First-principles data

crystal  space group  case  theory  total magnetic moment per cell [Bohr magnetons]  maximum local spin moment [Bohr magnetons]
K2CdN12  C2/m  neutral N vacancy (site 5 of 6), 45-atom cell  TASK  1  0.325
scheelite ZrGeO4  -  Cu incorporated on the Ge sublattice (CuGe), 1 out of 4  LDA+U  1  0.246